Formula, Space group, Functional, Remark, Formation energy referenced to the Fm-3m phases of NaBa2O6I and NaSr2O6I [meV atom⁻¹]
NaBaSrO6I, "F-43m, No. 216", LDA (VWN), doubtful: it includes the strain energy of another functional's geometry, 6.320